Calculated properties

Calculations on CrPt$_{2}$Al (P4/mmm, no. 123) (keeping the CrPt$_{2}$Ga lattice) with PBEsol yield a near-Fermi-level density of states (DOS, window half-width ≈ 0.4 eV) of 0.480 states/eV per atom, a G$_{VRH}$ of 96.47 GPa, an E$_{VRH}$ of 247.9 GPa, a maximum local spin moment of 3.213 μB, a ν$_{VRH}$ of 0.285 and a polycrystalline longitudinal sound velocity of 4.873 km s⁻¹. With HSE06, we obtain for Nb$_{5}$W$_{4}$Co (P4/mmm, no. 123) (under biaxial strain of +3% in the (100) plane, other dimensions fixed) (remark: not the ground state; doubtful) a calculated energy gap of 0.0 eV. With DSH, we obtain for KBiTi2O6 (R3) a calculated energy gap of 5.0 eV. As measured, K0.5Bi0.5TiO3 (alloy, P4mm) has an optical gap of 3.01 eV (ceramic, direct-gap Tauc plot, UV-visible Tauc plot). With HSE06, we obtain for CrMo$_{3}$ (Fm-3m, no. 225) (pressurized to 5 GPa) (remark: doubtful) a Fermi-surface average of v$_{F}$ of 4.320 10⁵ m/s. With HISS, we obtain for CsPrS$_{2}$ (R-3m, no. 166) a maximum local spin moment of 2.032 μB. Calculations on Co3RuAl2 (Cm) (on the lattice of Co3NiAl2) with PBEsol yield a calculated energy gap of 0.0 eV. Calculations on Hf$_{4}$TiTa (Amm2, no. 38) with r2SCAN yield a near-Fermi-level density of states (DOS, window half-width ≈ 0.2 eV) of 1.580 states/eV per atom. With PBEsol, we obtain for NbVReMoB4 (Amm2) (+0.5% biaxial strain in the (100) plane) an atomic volume of 10 Å³/atom. Calculations on CrFe$_{2}$Si$_{3}$ (Cmmm, no. 65) with HSE06 yield a net spin moment of 0.9 μ_B/atom. With r2SCAN, we obtain for Ca3LaRh4Sn8 (Cm) (at 2 GPa) a unit-cell parameter a of 8.743 angstrom, a lattice constant b of 14.82 angstrom, a c-axis length of 5.868 angstrom, a crystal density of 7.628 g/cm³, a mean nearest-neighbour distance of 2.791 angstrom and a shortest La nearest-neighbour distance of 3.016 angstrom. Calculations on ordered Mo$_{0.5}$W$_{0.5}$Pt$_{2}$ (C2/m, no. 12) ((100)-plane biaxial strain: -1.6%) with EAM (force field) yield an atomic volume of 16 Å³/atom. Calculations on VFeCoGa (F-43m, no. 216) with MS1 yield a net spin moment of 0.2 μ_B/atom. Calculations on Li4B4TeSSe6 (P1, triclinic) with r2SCAN yield a formation energy per atom of -0.7 eV per atom. With sX-LDA, we obtain for Al2InAs3 (Cmc21) (-0.75% uniaxial strain along [001]) a calculated direct gap E$_{g}$,dir of 1.687 eV. With HSE06, we obtain for LaGeBi$_{2}$ (P4/mmm, no. 123) (remark: doubtful) a near-Fermi-level density of states (DOS, window half-width ≈ 0.2 eV) of 0.464 states/eV per atom and a Fermi-surface average of v$_{F}$ of 8.210 10⁵ m/s. With HSE06, we obtain for Ti4Nb4Ta4CoCu3 (P-43m) a calculated energy gap of 0.0 eV. Calculations on Pb3AsClBr2 (P4/mmm) with r2SCAN yield an atomic volume of 33 Å³/atom. With r²SCAN+D4, we obtain for C$_{4}$H$_{4}$GaI$_{3}$N$_{2}$ (P-1, no. 2) ((010)-plane biaxial strain: -1.2%) (remark: doubtful) an electron effective mass of 4.95 mₑ. Calculations on cubic CsPbBr$_{3}$ (-0.5% axial strain in the [110] direction) with LDA yield an electron effective mass of 0.17 mₑ. Calculations on V$_{2}$CrMn (P4/mmm, no. 123) with MS-B86bl yield a near-Fermi-level density of states (DOS, window half-width ≈ 0.2 eV) of 0.611 states/eV per atom and a Fermi-surface average of v$_{F}$ of 4.345 10⁵ m/s. With revM11, we obtain for MgZn$_{3}$Hg$_{2}$Te$_{6}$ (C2, no. 5) ((001)-plane biaxial strain: -0.8%) a calculated direct gap E$_{g}$,dir of 5.555 eV. With PET-OMat-S (machine-learned potential), we obtain for SrY2S3 (Immm) (remark: without LO-TO splitting) a highest-frequency Γ mode without LO–TO splitting of 296 cm^-1. With PBEsol, we obtain for Li$_{4}$AuCu$_{3}$ (Pmm2, no. 25) a formation energy per atom of -0.1 eV per atom. With r2SCAN, we obtain for D022-MgAl$_{3}$ a crystal density of 2.533 g/cm³, a mean nearest-neighbour distance of 2.890 angstrom, a unit-cell parameter a of 4.087 angstrom, a c-axis length of 8.263 angstrom and a mean bond length between the Mg site and its 12 nearest neighbours of 2.900 angstrom.